First-principles data

Calculations on the (0001) face of HfP2S6 (R3, rhombohedral) with r2SCAN+rVV10 yield a semilocal ionisation energy of 6.67 eV and a semilocal electron affinity of 4.50 eV. Calculations on the (001) face of Rb3Li2ZnAsTe2 (Pmmn, orthorhombic) with r2SCAN+rVV10 yield a semilocal ionisation energy of 2.00 eV and a semilocal electron affinity of 0.41 eV. With DFT-r2SCAN, we obtain for the (010) face of strontium cadmium molybdenum oxide (Sr2CdMoO6) (P2_1/c, monoclinic) (against: GaAs) a semilocal ionisation energy of 6.45 eV and a semilocal electron affinity of 3.63 eV. With r2SCAN+rVV10, we obtain for the (22-1) surface of YBi2ScO8 (C2/c) (remark: about 1.2 eV less on a face of like energy; a learned potential puts a cut that couldn't be used 0.14 J/m² lower) a semilocal ionisation energy of 7.59 eV and a semilocal electron affinity of 6.19 eV. Calculations on the (100) face of BiGa3O6F2 (Cmmm, orthorhombic) with r2SCAN+rVV10 yield a semilocal ionisation energy of 8.00 eV and a semilocal electron affinity of 7.05 eV. Calculations on the (010) face of SnGeS4 (Pban, orthorhombic) with r2SCAN+rVV10 yield a semilocal ionisation energy of 6.15 eV and a semilocal electron affinity of 4.78 eV. With DFT-r2SCAN, we obtain for the (01-12) surface of corundum-type Mg4Ta2O9 (P-3c1) a semilocal ionisation energy of 8.60 eV and a semilocal electron affinity of 3.76 eV. With r2SCAN+rVV10, we obtain for the (11-20) face of Na2BaBi3TcO13 (P-3, trigonal) a semilocal ionisation energy of 7.80 eV and a semilocal electron affinity of 6.03 eV.